First-principles data

crystal & symmetry & system & theory & remark & result \\
\hline
low-density non-crystalline InGaZnO$_{4}$ (mass density 4.75 g/cm³) & - & Ga atom (bonded to 4 O at 1.83 to 1.88 Å), quenched, defect-free, sample ID 8 & DFT-r2SCAN & such values missed their lab check; a learned potential made the glass & ⁷¹Ga C_Q -11.3 MHz; η$_{Q}$ 0.14 \\
NH$_{2}$/H-terminated AlN(10$\bar{1}$0) (one NH$_{2}$ on each surface Al, one H on each surface N) & - & band of the rock of CH3 bonded to N (mixed with the Hf-N stretch of N bonded to two C and Hf; the 3rd highest in wavenumber of 3 such; one mode per cell) at the reacting site after the step N-H* + Hf(NMe2)4 → N-Hf(NMe2)3* + HNMe2, supercell cross-section 0.9 nm² & rev-vdW-DF2 & not checked against measurements; the product may have lower forms & integrated IR absorption intensity per cell, polarised along the surface normal 4.3 km/mol \\
second transition state in the aqueous cleavage of the Si-N bond of Si(SiH3)(NH2)2-NHSiH3 (a cluster model of silicon-rich nitride) by water & - & 3 further explicit waters, in pure water, associative path; at this point: H transfer & ωB97M-V/SMD//B3LYP-D4 & - & Wiberg bond index of the Si–N bond to the leaving group 0.50; IAO partial charge of the central Si 1.38 e; intrinsic atomic orbital (IAO) charge of the departing nitrogen -1.02 e \\
alpha-quartz SiO$_{2}$ & - & Ga$_\text{Si}$ center, charge 0, spin 1/2, about C1 symmetry, nucleus: O with 2 Si at 1.59 to 1.63 Å, 2.54 Å from the atom with the most spin & DFT-HSE06 & HSE06, which gave the structure, may spread the hole too far & ¹⁷O A-tensor eigenvalue of smallest magnitude 10.1 MHz; oxygen-17 hyperfine interaction tensor eigenvalue with the middle absolute value 10.3 MHz; principal component of A(¹⁷O) with the largest absolute value -31.9 MHz; core-polarization contribution to the ¹⁷O isotropic hyperfine coupling constant 11.6 MHz \\
gas-phase electron-impact dissociative ionization RuH$_{2}$(CO)$_{2}$ + e⁻ → H⁺ + RuH(CO)$_{2}$ + 2e⁻ & - & - & r2SCAN-D4//ωB97X-D3(BJ) & not checked against measurements & thermodynamic energy threshold E$_{thr}$ at 0 K 16.55 eV \\
Y,Ti-codoped m-Hf$_{0.5}$Zr$_{0.5}$O$_{2}$ (P21/c), 12.5% Y and 6.25% Ti per cation site, compensating V_O on 3.12% of O sites & - & fully relaxed, single Hf$_{13}$Zr$_{13}$Y$_{4}$Ti$_{2}$O$_{62}$ SQS & r2SCAN+rVV10 & not checked against measurements & shortest pseudocubic lattice parameter 5.152 Å; pseudocubic lattice parameter b$_{pc}$, with a$_{pc}$ ≤ b$_{pc}$ ≤ c$_{pc}$ 5.225 Å; longest pseudocubic lattice parameter 5.267 Å \\
wurtzite AlN with Be on 16.7% of the cation sites and Ge on 16.7% of the cation sites & - & stress-free, one quasi-random Al32Be8Ge8N48 cell, single domain & DFT-r2SCAN & not checked against measurements & C11 392 GPa; C12 125 GPa; C13 97 GPa; C33 386 GPa; C44 119 GPa \\
the reaction CHOH* → CH* + OH* on Al/Ni-terminated NiAl(110) & - & - & harmonic transition-state theory on optB88-vdW//rev-vdW-DF2 & the same calculation in rev-vdW-DF2 missed its lab check on barriers & lg(k$_{fwd}$/s⁻¹) at 200 °C 10.6; lg(k$_{fwd}$/s⁻¹) at 300 °C 11.1; lg(k$_{fwd}$/s⁻¹) at 400 °C 11.5; log10 of the reverse rate coefficient in s⁻¹ per surface site at 300 °C, for unit coverages of the reacting species -0.8 \\
a free-standing (001) film of 6 cation layers cut from polar orthorhombic (Pca21) ZrO2 & - & polar axis c, with 1 H2O taken up on each face per 27 Å² cell, faces named by its polarization as cut & r2SCAN on r2SCAN+rVV10 geometries & the same calculation in r2SCAN+rVV10 missed its lab check; the film left that phase as it relaxed, and what it became depends on the search; rough, as the bare film leaves this phase & average adsorption energy E$_{ads}$ per H$_{2}$O molecule, referenced to the clean slab (negative if favourable) -1.863 eV \\
isolated Pd⁰–Te⁰ atom pair & - & lowest state found, impact parameter b = 0, vs. E$_{cm}$ & scalar-relativistic CCSD(T) & not checked against measurements & distance of closest approach r$_{0}$ at E = 1 eV 1.915 Å; distance of closest approach r$_{0}$ at E = 3 eV 1.838 Å; distance of closest approach r$_{0}$ at E = 10 eV 1.680 Å; distance of closest approach r$_{0}$ at E = 30 eV 1.478 Å; distance of closest approach r$_{0}$ at E = 100 eV 1.223 Å \\
amorphous-phase Zn$_{2}$SiO$_{4}$ & - & reaction Si-O + H2O → Si-OH + H-O of one molecule with one Si-O bond, reaction at Si in 4-fold O coordination, cleaving a representative 1.65 Å bond to O that is linked to 1 Si and 2 Zn at 117° and 134° to the cleaved bond & PBE0-D3(BJ) on r2SCAN+rVV10 geometries & the same calculation in r2SCAN+rVV10 missed its lab check on reaction energies; a learned potential made the glass; other bonds change too; the search is unsure in glasses with a metal & reaction energy ΔE referenced to the isolated molecule and the bare glass, negative if favorable 0.42 eV \\
bare W(110) & - & (cyclopentadienyl)tris(dimethylamido)hafnium adsorbed on a full inhibitor layer of ethanethiol (bound by EtSH → C2H5S* + ½ H2; 6.1 per nm²), less one molecule per cell,, 1.48 nm² cell & r2SCAN+rVV10 & not checked against measurements & molecular adsorption energy, E(surface + molecule) − E(surface) − E(molecule) -0.61 eV \\
aqueous oxidation of the Ge-Si bond of GeH-Si at a corner of a ten-atom cage cut from silicon and capped with H, as on a (111) face, with Si elsewhere (a cluster model of SiGe) by H2O2 & - & reactants plus 3 explicit H2O, etchant conc. 1 M, multistep oxidative route & ωB97M-V/C-PCM//B3LYP-D4 & this method missed its lab check; ωB97M-V's barriers for Ge and SiGe are far above those from measured etch rates & free energy of activation ΔG$_{act}$ (25 °C, max. rise from reactants or any prior minimum) 137.3 kJ/mol; log10 of the reaction rate per bond in 1/s from the Eyring equation at 25 °C with 1 M etchant -11.3 \\
isolated P atom on suspended monolayer h-BN with one N monovacancy & - & penetration transition state, optimized defect has two distinct faces, one denoted upper & r2SCAN+rVV10 & - & net magnetic moment 0.00 μ_B \\
FeSi-type RuSi & P213 & interstitial Na & DFT-r2SCAN & the guest may have taken a host atom's site; this charge state isn't settled & Bader charge on Na for defect charge state q = -1 0.72 e \\
isolated Ta⁰–Os⁰ atom pair & - & zero of energy at infinitely separated atoms, lowest electronic state obtained & scalar-relativistic PBE0 & not checked against measurements; lacks spin-orbit coupling, which matters here & pair potential V(r) at r = 1.1 Å 159.0 eV; pair potential V(r) at r = 1.2 Å 93.51 eV; pair potential V(r) at r = 1.3 Å 53.53 eV; pair potential V(r) at r = 1.4 Å 29.02 eV; pair potential V(r) at r = 1.5 Å 14.08 eV; pair potential V(r) at r = 1.6 Å 5.102 eV \\
dissociation of gaseous SiH$_{3}$(NH$_{2}$) into SiH$_{3}$ and NH$_{2}$ & - & - & ωB97M-V//ωB97X-D3(BJ) & not checked against measurements & bond dissociation energy D_0 4.40 eV \\
amorphous gallium-zinc oxide (5:1 Ga:Zn) & - & Zn atom (bonded to 4 O; 3.57 Å from the defect) at an O vacancy (charge +2; the missing O was bonded to 3 Ga; nearest metals Ga at 2.3 Å, Ga at 2.3 Å, Ga at 2.6 Å, Ga at 2.8 Å and Ga at 3.5 Å) & DFT-r2SCAN & not checked against measurements; a learned potential made the glass; without the cell's charged background, about 0.2 eV higher per unit of positive charge; with the core hole its sign may differ & initial-state Zn 1s core-level binding energy shift relative to the Zn average in the defect-free film 0.53 eV; initial-state chemical shift of the Zn 1s XPS binding energy from the same atom's defect-free value 0.14 eV \\
(2×1)-reconstructed Si(100) surface with each dimer atom capped by a single H & - & band of the bend of SiH bonded to three Si (4 modes per cell) at the reacting site after the step Si-H* + Si(nPr)Cl3 → Si-Si(nPr)Cl2* + HCl, supercell cross-section 1.2 nm² & DFT-PBEsol & the product may have lower forms & harmonic freq. (intensity-weighted avg.) 587 cm⁻¹ \\
Cl-covered Ge(001)-2×1 & - & neutral Ga atom on Ge's site, 1.28 nm² cell & HSE06-D3(BJ)//r2SCAN+rVV10 & r2SCAN+rVV10 missed its lab check & ΔE(9→6), negative when favorable 0.00 eV; segregation energy from the ninth atomic layer to the top atomic layer, with that site's Cl gone to the gas as ½ Cl2 (negative if favourable) 1.54 eV \\
Sb in place of one Ta atom 4.6 Å below the Ta(110) surface & - & - & r2SCAN+rVV10 on rescaled rev-vdW-DF2 geometries & the same calculation in rev-vdW-DF2 missed its lab check on pure metals & substitutional impurity formation energy (μ_Sb set by gaseous SbH$_{3}$ minus 3/2 H$_{2}$, μ_Ta by bulk solid Ta) -1.85 eV \\
monoclinic Hf$_{0.5}$Zr$_{0.5}$O$_{2}$, space group P21/c, doped with cadmium (9.38% of cation sites) and containing 4.69% compensating oxygen vacancies & - & fully relaxed, single Zr$_{15}$Hf$_{14}$Cd$_{3}$O$_{61}$ SQS & DFT-HSE06 & not checked against measurements & shortest pseudocubic lattice parameter 5.166 Å; pseudocubic lattice parameter b$_{pc}$, with a$_{pc}$ ≤ b$_{pc}$ ≤ c$_{pc}$ 5.170 Å; longest pseudocubic lattice parameter 5.317 Å \\
β-Si$_{3}$N$_{4}$ & - & N$_\text{i}$ center, charge -2, spin 1/2, about C1 symmetry, nucleus: Si with 5 N at 1.76 to 1.86 Å, 1.76 Å from the atom with the most spin & PBEsol on HSE06 geometries & this charge is never the stable one; the isotropic part lacks core polarization & ²⁹Si Fermi contact term 21.0 MHz; A$_{dip}$(²⁹Si) (A∥ = A$_{iso}$ + 2A_dip) -0.64 MHz \\
K adatom on a free-standing 1H-WS$_{2}$ monolayer with two neighbouring V_S2 column vacancies, top and bottom S missing in each & - & at the site where it adsorbs & r2SCAN+rVV10 & - & Q$_{B}$(K) 0.89 e; Hirshfeld spin moment of K 0.00 μ_B; total spin magnetic moment 1 μ_B; d$_{min}$(K–W) 3.67 Å \\
dissociation of adsorbed HCOOH into adsorbed CHOH and O on Mo(110) with 1.7 preadsorbed ethylbenzene molecules per nm² & - & 1.75 nm² cell, PhEt: ethylbenzene & rev-vdW-DF2 & the search may have missed a lower arrangement of the layer & O-C bond length in the transition state (breaking bond) 1.94 Å; absolute value of the transition-state imaginary frequency, frozen slab 337 cm⁻¹; net charge on the adsorbate at the saddle point (Bader partitioning) -1.22 e; ZPVE correction to the forward barrier height -0.05 eV \\
the reaction Rh(C2H4)2(acac)(g) + 3/2 N2H4(g) → Rh(s) + 2 C2H4(g) + 3 HCN(g) + 2 CO(g) + 5 H2(g) & - & acac: acetylacetonate & optB88-vdW//rev-vdW-DF2 & this method missed its lab check, putting depositions too far uphill & electronic energy change of the reaction, ΔE 6.52 eV; reaction Gibbs energy at 200 °C with all gaseous species at partial pressures of 1 bar -1.49 eV; reaction Gibbs energy at 300 °C with all gaseous species at partial pressures of 1 bar -2.84 eV; reaction Gibbs energy at 400 °C with all gaseous species at partial pressures of 1 bar -4.20 eV \\
Co_W–V_S complex in free-standing monolayer 2H-WS$_{2}$ & - & - & rev-vdW-DF2 & a lower bound, as the guest's own compounds aren't counted; not checked against measurements & E$_{form}$ (neutral, W-rich, hcp Co reservoir) 3.78 eV; E$_{form}$ (neutral, S-rich, hcp Co reservoir) 2.54 eV \\
scission of the Si-N bond of Si(NH$_{2}$)(OH)$_{2}$-NH$_{2}$ (a Si3N4 model cluster) by OH⁻ in aqueous solution & - & associative pathway, 3 additional explicit waters, etchant concentration 1 mol/L & ωB97M-V/SMD//B3LYP-D4 & this method missed its lab check; the change with temperature is unreliable; ωB97M-V's Si-N barriers are far below those from measured etch rates & free energy of activation ΔG$_{act}$ (80 °C, max. rise from reactants or any prior minimum) 58.7 kJ/mol; log10 of the reaction rate per bond in 1/s from the Eyring equation at 80 °C with 1 M etchant 4.2 \\
In migration along the Σ9 (221)[1$\bar{1}$0] symmetrical tilt grain boundary in fcc Cu & - & - & RPBE & the same calculation in r2SCAN missed its lab check & ΔE for moving the solute from its most stable bulk Cu site to the segregation site (negative = downhill) -0.41 eV \\
P21/c HfO$_{2}$ with 6.25% of the cations replaced by La and 6.25% by Nb & - & in-plane lattice fixed to the polar phase's (001) plane at +2% biaxial strain, most stable orientation of this phase, one Hf$_{28}$La$_{2}$Nb$_{2}$O$_{64}$ special quasirandom structure & r2SCAN+rVV10 & - & unit-cell volume per cation site 35.14 Å^3; mean biaxial stress (tension positive) 0.0 GPa \\
1H-MoS$_{2}$ monolayer, free-standing, with two side-by-side S vacancies in the upper S plane and one Hf atom & - & - & RPBE on r2SCAN+rVV10 geometries & not checked against measurements; from below, a trap on the path costs more to leave; leaving the opening costs more & through-sheet diffusion barrier from above, starting at the landing site 4.10 eV; crossing barrier from the lower face to the upper face, with the landed adatom as initial state 1.44 eV \\
aqueous conversion of [Hg(C2H7NO)(H2O)3]²⁺ (roughly trigonal bipyramidal, singlet, ligand bound by 1 alcohol OH and 1 amine N, protonated at coordinated alcohol O) to [Hg(C2H7NO)(H2O)2]²⁺ (seesaw, singlet, ligand bound by 1 alcohol OH and 1 amine N, protonated at coordinated alcohol O) & - & balanced by liquid water; ligand, in any protonation state: ethanolamine & ωB97M-V/SMD//B3LYP-D4 with no outer waters & not checked against measurements & ΔG°(25 °C) 0.6 kJ/mol \\